We ran r2SCAN meta-GGA on SrAgAu₂Ga intermetallic (I4̄m2, no. 119) and found that its minimum Ag–Au interatomic distance is 2.73 Å, its minimum Au–Ga interatomic distance is 2.73 Å and its minimum Sr–Au interatomic distance is 3.31 Å.

We ran r2SCAN meta-GGA on potassium platinum boride (KPt₄B₄) (I4/m, no. 87) and found that its R at λ = 450 nm is 51 %, its R at λ = 550 nm is 47 %, its R at λ = 633 nm is 43 % and its R at λ = 650 nm is 44 %.

We ran r2SCAN meta-GGA on PdAu8In2 (C2/m) and found that its density of states at the Fermi level is 0.31 per eV per atom.

When cesium diuranate (C2/m, no. 12) is calculated with r2SCAN meta-GGA, the number of electrons in occupied 2p states per O atom is 4.5 and the band center ε_2p − E_VBM of occupied O states is -2.43 eV.

When Y6Ir5Al7 (P63/mcm) is calculated with r2SCAN meta-GGA, the interband ε2 averaged over 800–2500 nm is 34.

When thallium indium molybdenum fluoride (Tl₂InMoF₆) (Pmmn, no. 59) is calculated with r2SCAN+U, the formation energy from the elements is -2.26 eV per atom.

When Cs2PuO2F4 (C2/m) is calculated with r2SCAN+U, the volume per atom is 20.2 Å3/atom.

When C₆H₁₄S₂Te (P1̄, no. 2) is calculated with r2SCAN+rVV10, the formation energy from the elements is -0.16 eV per atom.